revPBE predicts that SbVP2Br2 (P-6m2) (remark: doubtful: it includes the strain energy of another functional's geometry) has a heat of formation of -0.14 eV atom⁻¹.
PBE predicts that MgSiO3 (Imm2) (input geometry with Cm symmetry) (remark: doubtful: it includes the strain energy of another functional's geometry) has a heat of formation of -2.54 eV atom⁻¹. Measurements on MgSiO3 (orthoenstatite, Pbca) find a formation enthalpy of -1546.3 kJ/mol (298 K, calorimetry).
rev-vdW-DF2 gives In3AlB2N6 (Cm) a heat of formation of -0.24 eV atom⁻¹.
MACE-MPA-0+D3(BJ) (machine-learned potential) predicts that MgCd2ZnTe4 (Cm) has a heat of formation of -0.46 eV atom⁻¹.
PBE predicts that Mn2HfSnO6 (R3) has a heat of formation of -2.09 eV atom⁻¹.
LDA predicts that W2MoVS8 (Pmm2) has a heat of formation of -1.15 eV atom⁻¹.
PBE predicts that CuPt-ordered In0.5Ga0.5Sb has a heat of formation of -0.12 eV atom⁻¹.
LDA predicts that GeBiSbS4 (R3m) has a heat of formation of -0.32 eV atom⁻¹.
SevenNet-l3i5 (machine-learned potential) predicts that Ga3P2As (I-4m2) has a heat of formation of -0.39 eV atom⁻¹.
SCAN gives Zr4Al2CO (P-3m1) (remark: doubtful: it includes the strain energy of another functional's geometry) a heat of formation of -1.17 eV atom⁻¹.
PBE gives ordered ReS0.5Se1.5 (P3m1) (remark: doubtful: it includes the strain energy of another functional's geometry) a heat of formation of -0.11 eV atom⁻¹.
PET-OMat-S (machine-learned potential) predicts that Ni2CuIn3 (Cmmm) has a heat of formation of -0.14 eV atom⁻¹.
r2SCAN predicts that TiSi7C8 (P3m1) has a heat of formation of -0.32 eV atom⁻¹.
PBE predicts that Sr2HfTaO6 (P4/mcc) has a heat of formation of -3.11 eV atom⁻¹.
PBE+D3(BJ) predicts that SnSeTe (P3m1) has a heat of formation of -0.12 eV atom⁻¹.
PBE predicts that NiPS3 (C2/m) (remark: doubtful: it includes the strain energy of another functional's geometry) has a heat of formation of -0.26 eV atom⁻¹.